Calculated properties

Task: estimate the HISS result for O vacancy in amorphous In–Ga–O with a cation ratio In:Ga of 1:1 (32 sampled sites that can trap electrons, Fermi level at the conduction band minimum) (remark: a learned potential made the glass; not checked against measurements).
Answer: fraction of sites with stable charge state +2 56 % and fraction of sites with stable charge state 0 44 %

Task: estimate the r2SCAN meta-GGA result for O vacancy in amorphous In–Sn–O with a cation ratio In:Sn of 1:1 (12 sampled sites that can trap electrons, Fermi level at the conduction band minimum) (remark: a learned potential made the glass; not checked against measurements).
Answer: fraction of sites with stable charge state +2 100 %